| Compound | Space group | System | Method | Remark | Result |
|---|---|---|---|---|---|
| Ti(N(CH3)2)Cl2/Al3Ti(110) (Al-terminated) | - | - | rev-vdW-DF2 | - | longest titanium-chlorine bond length in the adsorbate 2.39 Å |
| β-Si3N4(0001) with 6.0 NH2 and 6.0 NH per nm² | - | etch step (*N)2(*NH)ZrF + HF(g) + H2O(g) → (*N)2ZrF2···*NH2 + H2O(g) (HF adding across the Zr-N back bond (to *NH), with H2O as the proton's relay; Zr in place of the reacting Si atom; the site also has a dative bond to *NH), 1.50 nm² cell | RPBE//r2SCAN+rVV10 | r2SCAN+rVV10 missed its lab check on barriers | activation energy from the adsorbed state 0.41 eV; transition-state energy minus the sum of the isolated reactant energies 0.15 eV; activation energy of the reverse reaction starting from the adsorbed products 0.92 eV |
| low-cristobalite SiO2(101) with 4.9 single silanol groups per square nanometre | - | reaction Hf-O-H* + AlMe3 → Hf-O-AlMe2* + CH4 (next cycle's ligand exchange; following O-H* + HfCl4 → O-HfCl3* + HCl and then O-HfCl3* + H2O → O-HfCl2(OH)* + HCl and then O-HfCl2(OH)* + H2O → O-HfCl(OH)2* + HCl and then O-HfCl(OH)2* + H2O → O-Hf(OH)3* + HCl; the grafted Hf is bonded to one O and one OH of the surface), 1.63 nm² cell | r2SCAN+rVV10 | - | zero-point energy correction to the activation energy from the adsorbed state -0.12 eV; ZPE correction to the transition state energy, referenced to the separated reactants -0.02 eV; ZPE(adsorbed state before reaction) − ZPE(separated reactants) 0.10 eV; ΔE_ZPE of the overall reaction, from separated reactants to separated products 0.05 eV |
| W5Si3 | I4/mcm, tetragonal | 0.2 at.% excess Si | r2SCAN + dilute-defect thermodynamics | this method missed its lab check on diffusion in compounds | total effective activation energy (vacancy formation plus migration) for diffusion perpendicular to the c axis by W vacancies at 300 °C 4.52 eV; effective activation energy of diffusion perpendicular to the c axis at 300 °C, Si interstitial mechanism, formation and migration included 6.05 eV |
| gas-phase dissociative ionization e⁻ + Co(EtCp)2 → Co(EtCp) + EtCp⁺ + 2 e⁻ | - | - | PBE0-D3(BJ)//ωB97X-D3(BJ) | not checked against measurements; a ground state's spin is unsure | thermochemical threshold at 0 K 11.43 eV |
| In-Zn-O in the amorphous phase (In:Zn at. ratio 1:5) | - | O atom (bonded to 1 In and 3 Zn at 1.97 to 2.17 Å), defect-free, quenched sample 2 | LAK on r2SCAN geometries | such values missed their lab check; a learned potential made the glass; the sign means little, as η is near 1 | ¹⁷O C_Q -3.58 MHz |
| bare Co(0001) | - | Cl atom (in Cl3Hf; bonded to Hf; one of 2 alike) of the adsorbed product of the step HfCl4 → HfCl3* + Cl*, coverage 1.19 per nm² | RPBE ΔSCF on r2SCAN+rVV10 geometries | not checked against measurements; the product may have lower forms | ΔBE(Cl 2p3/2) vs. Cl bonded to Hf in HfCl4(g) (adsorbate-free surface work function Φ added) -2.51 eV |
| polar Pca2₁ phase of ZrO2 with 6.25 cat.% La and H on 3.12% of anion sites | - | stress-free, one quasi-random Zr30La2O62H2 cell, single domain, axis 1 the long one and 3 along the polarization as counted from fluorite | PBEsol | not checked against measurements | piezoelectric modulus d33 -2.8 pm/V; piezoelectric modulus d31 -2.6 pm/V; piezoelectric modulus d32 -2.8 pm/V; piezoelectric modulus d15 -3.4 pm/V; piezoelectric modulus d24 8.6 pm/V; film piezoelectric modulus d33,f under substrate clamping, along c -4.62 pm/V |
| unsupported (112) nanosheet comprising 8 cationic layers of t-ZrO2 (P42/nmc) | - | indexed on a 3.6 × 3.6 × 5.2 Å cell, with 1 H2O taken up on each face per 37 Å² cell | one-shot HSE06 on r2SCAN+rVV10 orbitals and geometries | not checked against measurements; it may have no barrier to the lower form; sensitive to the arrangement of H; only metastable; the k-mesh can miss a band edge | ionisation potential averaged over the two faces 8.05 eV; electron affinity averaged over both surfaces 2.33 eV; computed Eg (counting any surface states) 5.72 eV |
| BN | F-43m, cubic | hydrogen at the nitrogen position, charge +2, no free-carrier scattering, 1e20 defects/cm³ | HSE06 (partly with r2SCAN force constants) + T-matrix and Boltzmann transport | the same calculation in r2SCAN missed its lab check on dopants that give free carriers; the defect's scattering is probably a little low; from a small supercell, whose images affect the defect strongly; rough, as a distortion around the defect is nearly unstable | mean defect scattering rate of 3 THz phonons 0.53 ns⁻¹; mean defect scattering rate of 4 THz phonons 1.8 ns⁻¹; mean defect scattering rate of 6 THz phonons 13 ns⁻¹; mean defect scattering rate of 8 THz phonons 71 ns⁻¹; mean defect scattering rate of 12 THz phonons 220 ns⁻¹; mean defect scattering rate of 16 THz phonons 110 ns⁻¹ |
| Ga-Zn-O in the amorphous phase (Ga:Zn at. ratio 2:1) | - | O atom (bonded to 3 Ga and 1 Zn; to 2 Ga and 1 Zn without the defect; 2.46 Å from the defect) at an O vacancy holding one H (charge -1; as H on metal; the missing O was bonded to 2 Ga and 1 Zn; nearest metals Ga at 1.4 Å, Zn at 1.5 Å, Ga at 2.1 Å, Zn at 3.1 Å and Ga at 3.3 Å) | r2SCAN | not checked against measurements; a learned potential made the glass; metals trap two of the electrons, and in HSE06 such forms are almost never as stable as charge +1; without the cell's charged background, about 0.2 eV higher per unit of positive charge; with the core hole its sign may differ | initial-state O 1s core-level binding energy shift relative to the O average in the defect-free film -0.51 eV; initial-state O 1s core-level shift (CLS) from the same atom's binding energy in the pristine structure -0.25 eV |
| [Cu(C6H5O2)(H2O)3]+ in water | - | square pyramidal, doublet, ligand bound by 1 phenolic O and 1 phenolic OH, protonated at coordinated phenolic O; ligand, in any protonation state: catecholate | B3LYP-D4/C-PCM with no outer waters | - | highest harmonic frequency 3834 cm⁻¹ |
| CH3C(C)CH adsorbed on (10-11)-oriented ε-TaN terminated by nitrogen atoms | - | - | rev-vdW-DF2 | - | minimum adsorbate–surface C–Ta distance 2.20 Å; minimum adsorbate–surface C–N distance 1.42 Å; longest C-C bond length in the adsorbate 1.51 Å; longest carbon-hydrogen bond length in the adsorbate 1.10 Å |
| clean Cu(111) surface | - | recoil ejection of Cu from the surface, kick along the outward normal to the Cu atom, which has 9 Cu-Cu bonds to the surface and is outermost, 0.66 nm² cell at 0 K, one trajectory after a recoil of 5.187 eV | r2SCAN molecular dynamics | may be off, as the trajectory didn't conserve energy well | strongest attractive force pulling the copper atom back towards the surface 1.86 eV/Å; upward displacement of the Cu atom at maximum force 1.81 Å; ejection angle from the surface normal as the Cu clears the surface 1 deg; lateral translational energy of Cu upon detachment from the surface 0.00 eV; E_kin of the slab at the instant the ejected Cu clears the surface 0.21 eV; max atomic displacement (slab atoms, at the time of Cu escape) 0.15 Å |
| SiO2 on Si(001) | - | O atom (bonded to 2 Si at 1.63 Å with an angle of 128°; 3.4 Å from the defect's centre; 4.7 Å into the amorphous SiO2 from the interface) at a Si dangling bond (backed by three O) (charge 0; spin moment 1 μB; 3.1 Å into the amorphous SiO2 from the interface) in a stack | r2SCAN ΔSCF on HSE06 geometries | atoms' shifts narrowly missed their lab check; one small model of the interface; the mean of any spin-split line | O 1s binding energy shift relative to the average inside the defect-free amorphous SiO2 -0.02 eV |
| 180-degree domain wall lying in (010) in ferroelectric Pca21 Hf0.5Zr0.5O2 | - | with the tetragonal pattern reversed and the polar layers shifted by half a cell, cations ordered in planes that alternate along c | HSE06 on r2SCAN+rVV10 geometries | not checked against measurements | computed Eg (of a single domain, on the supercell's k-mesh) 5.62 eV; computed Eg (with the walls, on the supercell's k-mesh) 5.01 eV; valence band maximum relative to that of a single domain 0.45 eV; conduction band offset relative to a single domain -0.16 eV |
| amorphous In-Ga-Zn oxide (In:Ga:Zn = 2:2:1) | - | O atom (bonded to 3 In and 1 Ga at 1.87 to 2.44 Å), defect-free, quenched sample 4 | r2SCAN | such values missed their lab check; a learned potential made the glass | ¹⁷O C_Q 2.63 MHz; quadrupole asymmetry parameter η 0.44 |
| N2H4(ads) → 2 NH2(ads) on Mo(111) | - | - | RPBE//rev-vdW-DF2 | not checked against measurements | reaction energy at infinite separation of the adsorbed species -2.84 eV |
| Si3Ge:Te (P-4m2, [Te] = 7.5×10²⁰ cm⁻³, 6.25% of Ge sites) | - | ordered alloy, periodic array of neutral dopants, at the undoped r2SCAN lattice, no spin-orbit coupling | HSE06 on r2SCAN geometries | this method missed its lab check; the sampled k-points may miss some valleys | m*_opt (undoped host + jellium, same electron concentration) 0.434 m₀; unscreened plasma energy Ep of the undoped host with an equal conduction-electron density on a uniform positive background 2.19 eV |
| the intermediate in the aqueous cleavage of the In-N bond of In(OH)2(H2O)-NHIn(OH)2(H2O) (a cluster model of InN) by F⁻ | - | 3 further explicit waters, etchant at 1 mol/L, a path on which the metal first binds the new group; at this point: with the bond whole and a new group other than water on the metal | ωB97M-V/SMD//B3LYP-D4 | - | Wiberg bond index of the In–N bond to the leaving group 0.47; intrinsic atomic orbital (IAO) charge on the In center 1.57 e; IAO charge on the leaving N -1.01 e; Wiberg bond index of the newly formed In–F bond 0.35 |
| Cu3Au-type Zr3In | - | - | RPBE + Boltzmann transport with electron-phonon scattering | the same calculation in r2SCAN missed its lab check on Hall coefficients for a constant mean free path | normal Hall coefficient at 295 K (low field, negative for n-type conduction) 1.71 ×10⁻¹⁰ m³/C; lattice-scattering-limited Hall mobility at 295 K 5.2 cm²/Vs |
| mono-F-terminated Si(100)-(2×1) (one F bonded to each dimer atom) | - | etch step (*Si)2SiF2 → the surface without it + SiF2(g) (SiF2 leaving; once the site has reacted with 1 F2), 1.18 nm² cell | r2SCAN+rVV10 | this method missed its lab check on desorption | ΔEr for forming the separated products 3.32 eV; E_des(product) 0.50 eV |
| Pt5 cluster adsorbed on monolayer MoS2 | - | unreacted with the surface | PBEsol | the same calculation in r2SCAN+rVV10 missed its lab check | energy of the heaped or upright form less the flat-lying form -1.16 eV |
| low-density amorphous InGaZnO4 (5.53 g/cm³) | - | In atom (bonded to 5 O at 2.05 to 2.43 Å), defect-free, quenched sample 4 | r2SCAN | such values missed their lab check, which had only other elements; a learned potential made the glass | C_Q(¹¹⁵In) -209 MHz; quadrupole asymmetry parameter η 0.50 |